Crystal; Space group; Method; Bulk modulus B0 [GPa]
DyCoSn; No. 62; r2SCAN; 78
Al7IrW12O48; P1; r2SCAN; 48